{"formula": "copper(I) cyanide", "sg": "P6mm", "case": "lattice fixed to that of AuCN", "xc": "sX-LDA", "calculated smallest direct gap [eV]": 3.950}
{"formula": "ScInB2N4", "sg": "I-42m", "xc": "r²SCAN+D3(BJ)", "calculated band gap [eV]": 2.53}